First-principles data

Task: estimate the r2SCAN+rVV10 result for Al(NMe2)3 adsorbed on Si(100)-(2×1), with one H on each dimer atom (coverage 0.85 per nm², intact) (remark: at best metastable, as a reacted form is lower in r2SCAN+rVV10).
Answer: shortest nonbonded distance from adsorbate Al to surface H 2.54 Å and largest change in Al-N bond length on adsorption 0.010 Å

Task: estimate the r2SCAN+rVV10 result for AlMe2Cl adsorbed on Co(0001), with a full layer of H in fcc hollows (coverage 1.19 per nm², intact).
Answer: shortest nonbonded distance from adsorbate Al to surface H 2.30 Å and largest change in Al-Cl bond length on adsorption 0.026 Å